DFT results

HSE06 gives a F_O-V_O pair in α-quartz silicon(IV) oxide (P3_221) (overall spin moment 1 μB when the defect charge is +2, 0 μB when it is +1, metastable arrangement when it is +1) (remark: one charge is never the lowest (negative U); the pair isn't bound at some charges; such values missed their lab check) a reorganization energy in charge state +2, from the optimized geometry of charge state +1 of 1.63 eV, a Huang–Rhys factor S for relaxation in charge state +2 from the geometry of charge state +1 of 37, an effective mode energy in charge state +2, one-dimensional +2/+1 configuration coordinate of 38 meV, a reorganization energy in charge state +1, from the optimized geometry of charge state +2 of 1.91 eV, a Huang–Rhys factor S for relaxation in charge state +1 from the geometry of charge state +2 of 53 and an effective mode energy in charge state +1, one-dimensional +2/+1 configuration coordinate of 31 meV.